DFT results

* V_Si near the SiO2/4H-SiC(11-20) interface, 0.7 Å into the 4H-SiC from interface 1, at a site bonded to 3 C + 1 O: HISS (remark: one site in one model; shallow levels aren't counted; the defect moves or rebonds away from this site; includes a wider rearrangement of the stack; its rebonding leaves an atom further out short of a bond) favored charge state with the Fermi energy at the 4H-SiC VBM 2 e, stable charge q for a Fermi energy at the 4H-SiC conduction-band edge -3 e